DFT results

Nb₂N [P3̄m1, no. 164], W dopant on a Nb site (W(Nb)), 1/18 substitution
functional: PBEsol
DOS near EF (about ±0.4 eV): 0.469 states/eV per atom

Si₇C [P4̄m2, no. 115], O dopant on a C site (O(C)), 1/4 substitution
functional: r²SCAN
DOS near EF (about ±0.4 eV): 0.026 states/eV per atom

Ti₂CN [I4₁/amd, no. 141], B dopant on a C site (B(C)), 25% B doping
functional: r²SCAN
DOS near EF (about ±0.4 eV): 0.272 states/eV per atom

Sn₂SiGe₃ [P3m1, no. 156], Ga dopant on a Sn site (Ga(Sn)) (next to 3 Ge and 1 Si), 1/8 substitution
functional: LDA
DOS near EF (about ±0.4 eV): 0.139 states/eV per atom

ordered Sn₀.₂₅Ge₀.₃₇₅Si₀.₃₇₅ [P1, no. 1], Sb dopant on a Ge site (Sb(Ge)) (site 2 of 6), 1/12 substitution
functional: PBEsol
DOS near EF (about ±0.4 eV): 0.130 states/eV per atom

MoW₂N₃ [R32, no. 155], neutral vacant W site (Va(W)), 24 atoms/cell
functional: PBEsol
DOS near EF (about ±0.4 eV): 0.433 states/eV per atom

TiMoSi [Ima2]
functional: PBE
DOS near EF (about ±0.4 eV): 0.778 states/eV per atom
Hill-averaged shear modulus GH: 105.3 GPa
Hill-averaged Young's modulus: 266.1 GPa
ν_VRH: 0.264

Y₅Si₃ [P6₃/mcm, no. 193], In dopant on a Si site (In(Si)), 1/12 substitution
functional: optB88-vdW
DOS near EF (about ±0.4 eV): 0.693 states/eV per atom

Ca₂CuO₂Br₂, isolated sheet
functional: PBE
remark: doubtful
DOS near EF (about ±0.4 eV): 0.114 states/eV per atom

ilmenite TiFeO₃, Ni dopant on a Fe site (Ni(Fe)), 1/8 substitution
functional: PBEsol
remark: doubtful
DOS near EF (about ±0.4 eV): 0.381 states/eV per atom
DOS spin polarization near EF: -99.59 %
total spin moment ms of the cell: 30 Bohr magnetons

Hf₅CN₄ [R3̄m, no. 166], O dopant on a N site (O(N)) (site 1 of 2), 25% O doping
functional: PBEsol
DOS near EF (about ±0.4 eV): 0.312 states/eV per atom

InAl₂N₂As [I4̄m2, no. 119], Fe dopant on an In site (Fe(In)), 1/5 substitution
functional: PBE
DOS near EF (about ±0.4 eV): 0.260 states/eV per atom
DOS spin polarization near EF: -32.06 %
total spin moment ms of the cell: 3.795 Bohr magnetons
largest atomic spin magnetic moment: 3.274 Bohr magnetons

HfZr₂CN₂ [P3̄m1, no. 164], S dopant on a C site (S(C)), 1/4 substitution
functional: r2SCAN+rVV10
DOS near EF (about ±0.4 eV): 0.277 states/eV per atom

ordered Hf₀.₅Ti₀.₅Sb₀.₅P₀.₅ [P6₃mc, no. 186], As dopant on a P site (As(P)), 1/8 substitution
functional: PBEsol
DOS near EF (about ±0.4 eV): 0.376 states/eV per atom

A15 Nb₃Al
functional: r²SCAN
DOS near EF (about ±0.4 eV): 1.221 states/eV per atom

LiAuCu [Imma, no. 74]
functional: AM05
DOS near EF (about ±0.4 eV): 0.288 states/eV per atom

IrCu₃Al₈ [C222, no. 21], Zn dopant on an Al site (Zn(Al)) (next to 11 Al, 2 Cu and 2 Ir), 12.5% Zn doping
functional: PBE
DOS near EF (about ±0.4 eV): 0.384 states/eV per atom

Pt₃TeSe₅ [P3m1, no. 156], P dopant on a Se site (P(Se)) (site 3 of 5), 5% P doping
functional: rev-vdW-DF2
remark: doubtful: the average over energy may be far from the value at the Fermi level itself, and can even change the other way
DOS near EF (about ±0.4 eV): 0.294 states/eV per atom

NiCuSb2 [P-3m1], neutral Cu-on-Ni antisite, 36-atom cell
functional: r²SCAN
DOS near EF (about ±0.4 eV): 0.372 states/eV per atom

MnP-type PtGe
functional: PBEsol
DOS near EF (about ±0.4 eV): 0.270 states/eV per atom

ordered Ba₀.₅Sr₀.₅Si₂ [I4̄m2, no. 119]
functional: vdW-DF2
DOS near EF (about ±0.4 eV): 0.306 states/eV per atom

ordered Sn₀.₂₅Ge₁.₇₅C [Cm, no. 8], Ga dopant on a C site (Ga(C)) (site 2 of 4), 8.33% Ga doping
functional: r²SCAN
DOS near EF (about ±0.4 eV): 0.087 states/eV per atom

NaAu [Pm3̄m, no. 221]
functional: r²SCAN
DOS near EF (about ±0.4 eV): 0.164 states/eV per atom
alloy formation energy referenced to the Im3̄m phases of gold and sodium: -301.1 meV/atom

Nb2CN [R-3m], Zr substituting for Nb, 1 in 14
functional: r²SCAN
DOS near EF (about ±0.4 eV): 0.306 states/eV per atom

SiMoN₂ [P3m1, no. 156], Sn dopant on a Si site (Sn(Si)), 25% Sn doping
functional: PBEsol
DOS near EF (about ±0.4 eV): 0.160 states/eV per atom

AuCu3-type YIn₃, neutral vacant Y site (Va(Y)), 32 atoms/cell
functional: r²SCAN
remark: doubtful
DOS near EF (about ±0.4 eV): 0.420 states/eV per atom

LiAg [R3̄m, no. 166]
functional: WC
DOS near EF (about ±0.4 eV): 0.287 states/eV per atom

IrPt3Ge2Si2 [Pm], As substituting for Ge (next to 2 Ge, 1 Ir and 5 Pt), 12.5% As
functional: LDA
DOS near EF (about ±0.4 eV): 0.286 states/eV per atom

VCrB₄ [Immm, no. 71]
functional: PBEsol
DOS near EF (about ±0.4 eV): 0.487 states/eV per atom
intraband plasma frequency ωp (isotropic average): 4.548 eV
ρ × λ (directional average): 10.12 10⁻¹⁶ Ω m²
mixing energy relative to VB₂ and CrB₂ in the P6/mmm structure: -6.013 meV/atom

cubic Laves phase ScNi₂
functional: r²SCAN
DOS near EF (about ±0.4 eV): 0.766 states/eV per atom

Mo₆IrCu [P4/mmm, no. 123]
functional: PBE
DOS near EF (about ±0.4 eV): 0.848 states/eV per atom

TaNb4N5 [Amm2]
functional: LDA
DOS near EF (about ±0.4 eV): 0.121 states/eV per atom